Computed values

LAK on r²SCAN geometries gives an O atom (neighbours Zn at 1.93 Å (which has 3 O), Zn at 2.02 Å (4 O), In at 2.17 Å (4 O), In at 2.18 Å (5 O); 2.6 Å from the defect) at an O vacancy holding one H (charge +1; as H on metal; the missing O was bonded to 2 In and 1 Zn; nearest metals In at 2.0 Å, Zn at 2.1 Å, In at 2.1 Å, Ga at 3.5 Å and In at 3.5 Å) in amorphous In-Ga-Zn oxide (In:Ga:Zn = 4:2:3) (remark: such values missed their lab check; a learned potential made the glass) a ¹⁷O quadrupole coupling constant (C_Q) of -2.23 MHz and an electric field gradient asymmetry parameter of 0.53.

r²SCAN+rVV10 gives the reaction Hf-O + H2 → Hf-H + H-O of one molecule with one Hf-O bond in glassy HfSiO₄ (at the bond with the most stable TS found) (remark: barely checked against measurements; a learned potential made the glass; probably about 0.2 eV too low, to judge by coupled cluster on molecules; the search is unsure in glasses with a metal; the attacked bond doesn't fully break) an activation barrier ΔE‡ referenced to the molecule's most stable precursor state at the bond of 1.01 eV.

ωB97M-V//ωB97X-D3(BJ) predicts that gaseous LuOF (name: fluorooxolutetium) (remark: not checked against measurements) has a vertical ionization potential of 8.93 eV, an adiabatic IP of 8.39 eV, a vertical electron affinity of 1.38 eV, an adiabatic electron affinity (AEA) of 1.48 eV and a vertical detachment energy of the anion of 1.53 eV.

transition-state theory on optB88-vdW//r²SCAN+rVV10 gives the reaction MoO2Cl2 → MoO2Cl2* (between the inhibitors) at a full inhibitor layer of aniline (bound by aniline → C6H6N* + ½ H2; 4.5 per nm²) on clean (100)-oriented TiN surface (in-plane cell area 1.78 nm², pressure of the gas 10 Pa) (remark: not checked against measurements; from a constrained structure, not a true saddle; the top may be a constrained point on the way into the layer; with estimated vibrations) a base-10 logarithm of the reverse rate coefficient in s⁻¹ at 400 °C of -9.2 and a log10 of the probability of reaction per gas-surface collision at 400 °C of -10.8.

r²SCAN+rVV10 gives one N₂ on free-standing 1L h-BN with a ring hexavacancy (6 edge atoms, one H each) (physically adsorbed) a N-N bond length in the molecule of 1.099 Å, a greatest distance by which a membrane atom is displaced of 0.21 Å and a net spin moment of 0.00 Bohr magnetons.

r²SCAN+rVV10 predicts that Pca2_1 Hf₀.₅Zr₀.₅O₂:(La,Ce) with 12.5% La and 6.25% Ce on the cation sublattice and 3.12% charge-compensating V_O on the O sublattice (relaxed lattice parameters and positions (zero stress), one Hf₁₃Zr₁₃La₄Ce₂O₆₂ SQS, no configurational averaging) (remark: the polar phase is strongly distorted) has a La effective coordination number of 7.1, a mean bond distance of La to its bonded neighbours of 2.425 Å, a Hf effective coordination number of 6.6, a mean bond distance of Hf to its bonded neighbours of 2.136 Å, a Zr effective coordination number of 6.4 and a mean bond distance of Zr to its bonded neighbours of 2.139 Å.

PBEsol + Boltzmann transport with a constant mean free path gives Ag1 Cu4 Zr1 [#216] (r²SCAN geometry) (remark: the same calculation in r2SCAN missed its lab check; the mean Hall coefficient's sign depends on the scattering that is assumed) an ordinary Hall coefficient for ωcτ ≪ 1 at 295 K (RH < 0 for electrons) of 0.995 ×10⁻¹⁰ m³/C.

B2GP-PLYP-D3(BJ)//ωB97X-D3(BJ) predicts that the gas-phase dissociative electron attachment e⁻ + W(CO)5(CNMe) → W(CO)4(CNMe)⁻ + CO (CNMe: methyl isocyanide) (remark: not checked against measurements) has a thermodynamic energy threshold E_thr at 0 K of 0.37 eV.

r²SCAN gives Cu substituting for Ni in amorphous Ni₅₀Zr₅₀ (site-averaged) (remark: not checked against measurements; a learned potential made the glass; only 2 sites gave a value) a substitutional formation energy referenced to bulk Cu and bulk Ni of 0.67 eV.

HSE06 ΔSCF on r²SCAN geometries predicts that a Zn atom (neighbours O at 1.94, 1.95, 1.97 and 2.23 Å; nearest metal Zn at 3.03 Å; 2.9 Å from the defect) at interstitial H (charge +1; as a hydroxyl; nearest metals Zn at 2.6 Å, Zn at 2.6 Å, In at 2.6 Å, Zn at 2.8 Å and Zn at 2.8 Å) in a-In–Ga–Zn–O with cation ratio In:Ga:Zn = 5:1:6 (remark: not checked against measurements; a learned potential made the glass; includes a lasting rearrangement of the glass; without the cell's charged background, about 0.2 eV higher per unit of positive charge) has a zinc 2p core-level binding energy minus its mean value in the film without defects of 0.13 eV.

RPBE//rev-vdW-DF2 gives Ti(N(CH3)2)2Cp adsorbed on Si-terminated TiSi(210) (axes b < c < a) (remark: the same calculation in rev-vdW-DF2 missed its lab check) a ΔE_form (ref. Ti(s), CH₄(g), NH₃(g), H₂(g)) of 9.69 eV.

transition-state theory on HSE06-D3(BJ)//r²SCAN+rVV10 gives the reaction O-H* + SiMe3(NHSiMe3) → O-SiMe3* + SiMe3(NH2) (SiMe3(NHSiMe3) = hexamethyldisilazane) on methyl-functionalized amorphous SiO₂ (model of SiOCH) with 2.8 Si-CH₃/nm² and 1.4 OH/nm² (in-plane cell area 1.45 nm², pressure of the gas 10 Pa) (remark: r2SCAN+rVV10 missed its lab check on sticking probabilities; one patch of a glass that a learned potential made; the slab may have a lower form) a log10 of the net turnover frequency in s⁻¹ at 150 °C, neglecting competing reactions of -1.0, a log10 of the net turnover frequency in s⁻¹ at 250 °C, neglecting competing reactions of -1.4, a log10 of the net turnover frequency in s⁻¹ at 350 °C, neglecting competing reactions of -1.7 and a log10 of the net turnover frequency in s⁻¹ at 450 °C, neglecting competing reactions of -1.9.

r²SCAN+rVV10 gives the reaction [C2H3O2]* + MoCl5 → Cl* + [C2H3O2]MoCl4* at a full inhibitor layer of acetic acid (bound by AcOH → C2H3O2* + ½ H2; 7.6 per nm²), less one molecule per cell, on clean Ru(0001) (1.57 nm² surface unit cell) (remark: not checked against measurements; from a constrained structure, not a true saddle; the top may be a constrained point on the way into the layer) a TS energy relative to separated reactants of -1.35 eV.

r²SCAN gives an H atom (of a hydroxyl; nearest O at 0.977 and 1.94 Å; its O has Zn at 2.03 Å (which has 4 O), In at 2.19 Å (5 O), Zn at 2.42 Å (5 O)) at interstitial H (charge +1; as a hydroxyl; nearest metals Ga at 2.3 Å, Zn at 2.5 Å, Zn at 2.5 Å, In at 2.6 Å and Zn at 2.7 Å) in non-crystalline InGaZnO₄ (remark: such values missed their lab check, which had only other elements; a learned potential made the glass) a ²H quadrupole coupling C_Q (eQV_zz/h) of 0.254 MHz and an electric field gradient asymmetry parameter of 0.06.

B2GP-PLYP-D3(BJ)//ωB97X-D3(BJ) predicts that the gas-phase dissociative electron attachment e⁻ + VO2(OH) → VO(OH)⁻ + O (remark: not checked against measurements) has a thermodynamic energy threshold E_thr at 0 K of 5.13 eV.

r²SCAN gives a Zn atom (bonded to 4 O; to 5 O without the defect; 3.96 Å from the defect) at an O vacancy holding one H (charge +1; as H on metal; the missing O was bonded to 1 In and 3 Zn; nearest metals Zn at 1.6 Å, Zn at 2.3 Å, In at 2.3 Å, Zn at 2.9 Å and Zn at 3.6 Å) in amorphous ternary oxide containing indium and zinc in a mole ratio of 1 to 2 (remark: such values missed their lab check; a learned potential made the glass; includes a lasting rearrangement of the glass) a ⁶⁷Zn quadrupole coupling C_Q (eQV_zz/h) of 16.6 MHz and an electric field gradient asymmetry parameter of 0.65.

RPBE//rev-vdW-DF2 predicts that SiI₃N(CH₃)₂(ads) → N(CH₃)₂(ads) + SiI₃(ads) on NbSi₂(101̄2) with Si termination (remark: not checked against measurements) has a ΔE_rxn (species adsorbed separately) of -1.18 eV.

r²SCAN+rVV10 predicts that a free-standing (100) film of 8 cation layers cut from β (C2/m) Ga2O3 (indexed on a 12.2 × 3.0 × 5.8 Å cell, bare) (remark: not checked against measurements) has an average nearest-neighbour bond length in cation plane 1 counted inwards from the surface (mean of upper and lower faces) of 1.920 Å, an average nearest-neighbour bond length in cation plane 2 counted inwards from the surface (mean of upper and lower faces) of 1.928 Å, an average nearest-neighbour bond length in cation plane 3 counted inwards from the surface (mean of upper and lower faces) of 1.931 Å and an average nearest-neighbour bond length in cation plane 4 counted inwards from the surface (mean of upper and lower faces) of 1.930 Å.

GGA-PBEsol predicts that the Σ17 [001] symmetric tilt grain boundary on the (410) plane of rocksalt HfN (remark: not checked against measurements) has a σGB (grain boundary energy) of 2.307 J m-2.

HSE06 ΔSCF on r²SCAN+rVV10 geometries predicts that an N atom (bonded to 2 C and Hf, and to Hf of the surface) of intact adsorbed Hf(NMe2)4 on a-HfO₂ functionalized with OH at 6.7 groups/nm² (at a coverage of 0.84/nm²) (remark: not checked against measurements; one small patch, and a learned potential made the glass; at best metastable, as a reacted form is lower; a bond of the surface opens) has a core-level shift (CLS) of N 1s referenced to the N atom with 2 C and one Hf as nearest neighbors in an isolated Hf(NMe2)4 molecule of 0.01 eV.

transition-state theory on rev-vdW-DF2//r²SCAN+rVV10 predicts that the reaction MoOF4 → MoOF3* + F* at a full inhibitor layer of aniline (bound by aniline → C6H6N* + ½ H2; 2.6 per nm²), less one molecule per cell, on bare Mo(110) (1.54 nm² cell, gas at 10 Pa) (remark: not checked against measurements; from a constrained structure, not a true saddle; with estimated vibrations) has a lg(rf / s⁻¹) per site, reverse reaction excluded, T = 400 °C of 4.2.

HSE06 on r²SCAN geometries gives an O atom (bonded to 1 In and 2 Ga; 1.80 Å from the defect) at interstitial H (charge +1; as a hydroxyl; nearest metals In at 2.6 Å, Ga at 2.6 Å, In at 2.6 Å, Ga at 2.6 Å and In at 2.9 Å) in a-In–Ga–Zn–O with cation ratio In:Ga:Zn = 2:1:1 (remark: such values missed their lab check; a learned potential made the glass; includes a lasting rearrangement of the glass) a ¹⁷O quadrupole coupling constant (C_Q) of 4.60 MHz.

RPBE predicts that N-doped Σ9 (114)[11̄0] symmetric tilt grain boundary of fcc Cu (1.08 nm² per solute atom) (remark: only its sign in r2SCAN was checked against measurements; the fracture surfaces are metastable) has a Rice-Wang strengthening energy per solute atom (positive = strengthening, negative = embrittling), solute left at its as-cleaved site of -0.37 eV.

PBEsol on r²SCAN+rVV10 geometries gives 180° domain wall on (010) in ferroelectric orthorhombic Pca2_1 Hf₀.₅Zr₀.₅O₂ with N substituted for O at the wall (with tetragonal displacements continuing across the wall and no slip of the polar layers, alternating cation planes normal to c, charge state -1, 3-fold coordinated oxygen site at (0.25, 0.75, 0.25) in reduced coordinates of the nonpolar parent, 53 Å² of wall per defect, wall motion keeping oxygen in its tetrahedral cation cage) (remark: not checked against measurements) a pristine-wall migration barrier for the same area of wall of 0.127 eV.

r²SCAN+rVV10 gives one Pt atom on free-standing monolayer 1T-ZrS2 with one S vacancy in the upper face (remark: not checked against measurements) a permeation barrier through the sheet from the upper side, relative to the adsorption site where the atom lands of 2.57 eV and a penetration barrier from below, relative to the landing site of 1.07 eV.

PBE0-D3(BJ) predicts that the gas-phase reaction MoHCl3(PMe3)2 → MoCl2(PMe3)2 + HCl (remark: not checked against measurements; a ground state's spin is unsure) has a reaction enthalpy at 298 K of 156.8 kJ/mol and a ΔS(298 K, 1 bar) for the reaction of 168 J/(mol K).

PBEsol on r²SCAN+rVV10 geometries gives a (Sc_Al)₂ complex at the 180° domain wall lying in the (213̄0) plane of wurtzite AlN (IDB* wall with one kink per 2.5 unit cells, moving by kink propagation, q = 0, defect sites (0.333, 0.667, 0) and (-0.667, -0.333, 0) in the non-polar parent cell, wall area per defect 123 Å²) (remark: not checked against measurements) a defect binding energy at the domain wall, where positive values favor binding of 0.069 eV and an absolute energy difference between the two domains of 0.000 eV.

transition-state theory on optB88-vdW//r²SCAN+rVV10 predicts that dimethylbis(methylcyclopentadienyl)hafnium adsorbed on amorphous Ta₂O₅ with 4.7 OH per 100 Å² of surface (in-plane cell area 1.27 nm², pressure of the gas 10 Pa) (remark: not checked against measurements; one patch of a glass that a learned potential made; the slab has a lower form) has a common logarithm of the fraction of sites occupied by the intact molecule at equilibrium at 250 °C, disregarding reactions of -0.5.

HSE gives the vacancy–vacancy complex (V_{O}–V_{O}) in c-diindium trioxide (most stable configuration of each charge state) (remark: the pair may not be bound; an unsure charge correction; not checked against measurements) a defect relaxation volume in charge state +4 at EF = E_VBM of 10.6 Å³ and a V_rel (q = +4, EF = CBM) of 34.3 Å³.

ωB97X-D3(BJ) gives the gas-phase silylation Al(CH3)2Cl + SiH4 → Al(SiH3)(CH3)Cl + CH4 a change in entropy from reactants to products at 298 K and 1 bar of 6.0 J/(mol K) and a zero-point energy difference (products minus reactants) of 6.6 kJ/mol.

r²SCAN predicts that an isolated 0.44 nm thick (100) slab of CoSi₂ (cobalt disilicide) [#225] (3-atomic-layer slab with two Si-terminated surfaces) (remark: not checked against measurements) has an energy ΔE above the bulk crystal at T = 0 K with diamond-phase Si as the reservoir for atoms in excess of stoichiometry of 0.717 eV/atom and an E_excess/A_nominal at 0 K (surplus atoms vs. diamond Si) of 2.03 J m-2.

ωB97M-V//ωB97X-D3(BJ) gives gaseous InMe(OH2) (name: aqua(methyl)indium) a C(2p) character of the hole left by vertical ionisation of 34 %, an In(5s) character of the hole left by vertical ionisation of 31 %, an In(5p) character of the hole left by vertical ionisation of 24 %, a C(2s) character of the hole left by vertical ionisation of 4 %, a vacated-MO fraction outside the free atoms' occupied AO shells (vertical ionization) of 5 % and a root-mean-square orbital radius r_rms of the electron removed by vertical ionization of 2.0 Å.